{"formula": "SrRh₂B₂N", "sg": "I4/mmm", "case": "at 2.5 GPa", "xc": "SevenNet-l3i5 (machine-learned potential)", "lowest zone-center optical phonon frequency (negative if imaginary) [cm-1]": 110.2}
{"formula": "Ti₅NbC₃", "sg": "P31m", "xc": "DFT (r2SCAN)", "mass density [g/cm3]": 5.093, "⟨dNN⟩ [Å]": 2.121, "cell length a [Å]": 5.308, "unit cell dimension c [Å]": 4.921, "average bond length from Nb to its 3 closest atoms [Å]": 2.177, "average bond length from Ti to its 3 closest atoms [Å]": 2.119}
{"formula": "InAl₂NAs₂", "sg": "Immm", "xc": "DFT (PBEsol)", "bulk modulus K [GPa]": 97}
{"formula": "GaAl₂P₂As", "sg": "I-4m2", "case": "+4.5% biaxial strain in the (001) plane", "xc": "DFT (r2SCAN)", "cell length a [Å]": 4.088, "unit cell dimension c [Å]": 15.88, "mass density [g/cm3]": 3.260, "⟨dNN⟩ [Å]": 2.424, "shortest bond length from P to its first coordination sphere [Å]": 2.413, "longest P–neighbour distance in the first coordination sphere [Å]": 2.424}